formula; system; method; remark; C character of the CBM [%]; conduction band edge spin splitting (minority minus majority) [eV]
cubic BN (F-43m) with C on 1.56% of the N sites (1.3×10²¹ cm⁻³); periodic array of neutral dopants, at the undoped r2SCAN lattice, site symmetry 3m, no spin-orbit coupling; LAK on r2SCAN geometries; "not checked against measurements; another form is close in energy, and other methods may prefer it"; 0.5; 0.006